First-principles data

Task: estimate the r2SCAN meta-GGA result for an O atom (bonded to 3 Ga; 2.83 Å from the defect) at an O vacancy holding one H (charge +1; as H on metal; the missing O was bonded to 2 Ga and 1 Zn; nearest metals Ga at 1.9 Å, Zn at 2.4 Å, Ga at 2.9 Å, Ga at 3.0 Å and In at 3.5 Å) in InGaZnO₄ with an amorphous structure (remark: not checked against measurements; a learned potential made the glass; without the cell's charged background, about 0.2 eV higher per unit of positive charge; with the core hole its sign may differ).
Answer: initial-state O 1s binding-energy shift (relative to its element's mean in the defect-free film) 0.08 eV and initial-state O 1s binding-energy shift (relative to the same atom without the defect) -0.05 eV